Calculations on the reaction La* + DME(g) → La(DME)* (DME = 1,2-dimethoxyethane) at a top La atom (originally bonded to 9 F) on LaF₃(0001) surface (1.33 nm^2 surface supercell) with HSE06-D3(BJ)//r2SCAN+rVV10 (remark: not checked against measurements) yield a reaction energy of ligand uptake of -1.16 eV.

With rev-vdW-DF2//r2SCAN+rVV10, we obtain for the reaction HfI2* + F* + HI(g) → HfI3* + HF(g) at a top Hf atom (originally bonded to 6 F) on HfF₄(100) surface (1.52 nm^2 surface supercell) (remark: not checked against measurements; a state may be metastable) a reaction energy of ligand uptake of 0.99 eV.

Calculations on the reaction Zr(NH2)3* + F* + NH3(g) → Zr(NH2)4* + HF(g) at a top Zr atom (originally bonded to 6 F) on β-ZrF4(100) (1.54 nm² cell) with ωB97M-V//r2SCAN+rVV10 (remark: not checked against measurements; a state may be metastable) yield a reaction energy of ligand uptake of 1.24 eV.

With r2SCAN+rVV10, we obtain for the reaction Al(CH3)* + F* + CH4(g) → Al(CH3)2* + HF(g) at a top Al atom (originally bonded to 5 F) on alpha-AlF₃(112̄0) (1.39 nm^2 surface supercell) (remark: not checked against measurements; a state may be metastable) a reaction energy of ligand uptake of 3.47 eV.

With r2SCAN+rVV10, we obtain for the reaction Hf(NH3)* + NH3(g) → Hf(NH3)2* at a top Hf atom (originally bonded to already come out onto the surface, 6.3 Å from its site, and has 6 F) on fluorinated (1̄11) facet of m-HfO₂ carrying 18.3 F per square nanometre (reconstructed surface, 1.31 nm² cell) (remark: not checked against measurements; the surface has many rebuilt forms, and lower ones may exist; the surface is metastable, as it has a lower form) a reaction energy of ligand uptake of -1.55 eV.

With rev-vdW-DF2//r2SCAN+rVV10, we obtain for the reaction Y(HCOO)2* + HCOOH(g) → Y(HCOO)3* + H* (on O) at a top Y atom (originally bonded to 5 O) on bare bixbyite Y₂O₃(111) surface (1.94 nm^2 surface supercell) (remark: not checked against measurements; a state may be metastable) a reaction energy of ligand uptake of -1.57 eV.

With HSE06-D3(BJ)//r2SCAN+rVV10, we obtain for the reaction Al* + pyridine(g) → Al(py)* (py = pyridine) at a top Al atom (originally bonded to 3 F and 3 O) on fluorinated α-Al₂O₃ (0001) surface with an F coverage of 10.2 nm⁻² (reconstructed surface, 1.37 nm² cell) (remark: not checked against measurements; a state may be metastable; the starting site has a lower form; the surface has many rebuilt forms, and lower ones may exist) a reaction energy of ligand uptake of -2.45 eV.

Calculations on the reaction Al* + F* + CH4(g) → Al(CH3)* + HF(g) at a top Al atom (originally bonded to 4 F and 2 O) on amorphous AlOF (reconstructed surface, 1.39 nm² cell) with rev-vdW-DF2//r2SCAN+rVV10 (remark: not checked against measurements; one site of one small amorphous model) yield a reaction energy of ligand uptake of 2.10 eV.